First-principles data

Ra3SeSi3Sn (space group Cm) by r²SCAN+rVV10 → formation enthalpy -0.89 eV per atom
johachidolite (AlB3CaO7) by DFT-HSE06 → formation enthalpy -2.85 eV per atom
Ni-Pb compound NiPb (space group P4/nmm), (001) facet by DFT-r2SCAN (remark: on the first side of (001), next to Ni and Pb) → E_ads(dissociated H2, adjacent fragments, r2SCAN) 0.64 eV
Ti4AlGeSi6 (space group P-1), (001) surface by DFT-r2SCAN (remark: on (001), next to Ge, Si and Ti, at a higher saddle than the lowest, with the bond at 1.75 Å) → r²SCAN transition state energy for dissociative chemisorption of N2 0.33 eV